First-principles data

With PBEsol, we obtain for a P-for-N substitution (PN) (site 2 of 2) in Hf$_{8}$Al$_{2}$C$_{3}$N$_{3}$ (#164) (1 out of 9) a substitution energy of 2.66 eV.

Calculations on Fe substituting for Co (13-fold site) in ScTi2Co3 (P4/mmm) (1 in 12) with MACE-MPA-0 (machine-learned potential) yield a substitution energy of 0.18 eV.

With HSE06, we obtain for a Ti-for-Zr substitution (TiZr) in Mg$_{3}$Zr$_{2}$ (#166) (1 out of 14) a substitution energy of 0.19 eV.

With HSE06, we obtain for a B-for-Si substitution (BSi) in HP-clinoenstatite MgSiO$_{3}$ (1 out of 8) a substitution energy of 3.96 eV.

With r²SCAN+rVV10, we obtain for an I-for-At substitution (IAt) in PbAt$_{2}$ (#12) (1 out of 24) a substitution energy of -0.26 eV.

With HSE06, we obtain for a Ba-for-Cs substitution (BaCs) in CsRb$_{3}$Cu$_{2}$P$_{2}$ (#6) (1 out of 4) (remark: doubtful: it includes the strain energy of another functional's geometry) a substitution energy of 0.30 eV.

Calculations on a Sr-for-K substitution (SrK) in KLaO$_{2}$ (#194) (1 out of 8) with r²SCAN yield a substitution energy of 0.32 eV.

With PBEsol, we obtain for Ga substituting for Si (5-fold site) in La2AuCu4Si3 (C222) (1 in 9) a substitution energy of 0.44 eV.

Calculations on a Mg-for-In substitution (MgIn) in Th$_{2}$Pd$_{2}$In (#127) (1 out of 6) with PET-OMat-S (machine-learned potential) yield a substitution energy of 0.46 eV.

With GAM, we obtain for a Ca-for-Ta substitution (CaTa) in TaPd (#129) (1 out of 16) a substitution energy of 1.45 eV.

With PET-OMat-S (machine-learned potential), we obtain for a Mg-for-In substitution (MgIn) (site 4 of 4) in In$_{4}$Ga$_{2}$N$_{3}$As$_{3}$ (#156) (1 out of 16) a substitution energy of -1.16 eV.

Calculations on a W-for-Si substitution (WSi) in MgCu$_{2}$SiSe$_{4}$ (#31) (1 out of 4) with r²SCAN+D3(BJ) (remark: doubtful: it includes the strain energy of another functional's geometry) yield a substitution energy of 2.16 eV.

Calculations on a Te-for-Se substitution (TeSe) (site 2 of 2) in Cu$_{2}$CdSnSSe$_{3}$ (#8) (1 out of 12) with r²SCAN yield a substitution energy of 0.52 eV.

With SevenNet-l3i5+D3(BJ) (machine-learned potential), we obtain for an O-for-F substitution (OF) (site 6 of 6) in ZnAs$_{2}$F$_{12}$ (#2) (1 out of 36) a substitution energy of 3.43 eV.

Calculations on an As-for-P substitution (AsP) (next to 3 Cu and 6 Mn) in La$_{2}$Cu$_{9}$Mn$_{3}$P$_{7}$ (#174) (1 out of 14) with PBEsol (remark: not the ground state) yield a substitution energy of 0.57 eV.

With r²SCAN, we obtain for a Zn-for-Ga substitution (ZnGa) in Nb$_{4}$InGaB$_{2}$ (#187) (1 out of 4) a substitution energy of 0.87 eV.

With MS-PBEl, we obtain for an In-for-Zn substitution (InZn) (6-fold site) in Ti$_{3}$Zn$_{3}$N (#227) (1 out of 12) (remark: doubtful: it includes the strain energy of another functional's geometry) a substitution energy of 0.53 eV.

With HSE06, we obtain for a Mn-for-Cu substitution (MnCu) in CuInHfSe$_{4}$ (#74) (1 out of 4) (remark: doubtful: it includes the strain energy of another functional's geometry) a substitution energy of -0.61 eV.

Calculations on a Sn-for-In substitution (SnIn) (site 5 of 5) in In$_{5}$Al$_{2}$N$_{3}$As$_{4}$ (#160) (1 out of 15) with r²SCAN yield a substitution energy of 0.38 eV.

Calculations on an Au-for-Co substitution (AuCo) (next to 5 Hf and 2 Zr) in Hf$_{3}$ZrCo$_{2}$ (#26) (1 out of 8) with r²SCAN yield a substitution energy of -0.40 eV.

Calculations on a Hf-for-Au substitution (HfAu) in B11 TiAu (1 out of 16) with r²SCAN+SOC (remark: doubtful: it includes the strain energy of another functional's geometry) yield a substitution energy of 1.54 eV.

Calculations on a Si-for-Al substitution (SiAl) (12-fold site) in IrCuAl$_{2}$ (#67) (1 out of 24) with MACE-MPA-0 (machine-learned potential) yield a substitution energy of 0.42 eV.

With PBEsol, we obtain for a S-for-O substitution (SO) (3-fold site) in PdAgO$_{3}$ (#65) (1 out of 18) a substitution energy of 1.03 eV.

Calculations on an Ag-for-Ti substitution (AgTi) in TiNbCo$_{4}$Al$_{2}$ (#115) (1 out of 4) with vdW-DF (remark: doubtful: it includes the strain energy of another functional's geometry) yield a substitution energy of 1.50 eV.

With r²SCAN+rVV10, we obtain for S substituting for Ge (site 1 of 2) in 4H-Ge (P63/mmc) (1 in 32) (remark: doubtful) a substitution energy of 0.95 eV.

With LDA, we obtain for a Co-for-Ni substitution (CoNi) in InNiSn (#216) (1 out of 8) (remark: doubtful: it includes the strain energy of another functional's geometry) a substitution energy of 0.44 eV.

Calculations on a Zn-for-Al substitution (ZnAl) (site 2 of 4) in Al$_{2}$TeSe (#156) (1 out of 16) with PET-OMat-S+D3(BJ) (machine-learned potential) yield a substitution energy of 0.53 eV.

Calculations on a Sb-for-Sn substitution (SbSn) in Ag$_{2}$MnSnS$_{4}$ (#82) (1 out of 4) with HSE06 (remark: doubtful: it includes the strain energy of another functional's geometry) yield a substitution energy of 1.65 eV.

With r²SCAN+rVV10, we obtain for a Ni-for-Cu substitution (NiCu) in Sc$_{4}$Rh$_{2}$AuCu (#166) (1 out of 4) a substitution energy of -0.31 eV.

Calculations on a Fe-for-Pt substitution (FePt) in fluorite-type PtAl$_{2}$ (1 out of 16) with PET-OMat-S (machine-learned potential) yield a substitution energy of 2.50 eV.

Calculations on Lu substituting for Rh in Ti2Rh (I4/mmm) (1 in 9) with PET-OMat-S (machine-learned potential) yield a substitution energy of 3.20 eV.

Calculations on an I-for-S substitution (IS) in TaSnSSe$_{3}$ (#156) (1 out of 4) with LDA (remark: doubtful: it includes the strain energy of another functional's geometry) yield a substitution energy of -0.27 eV.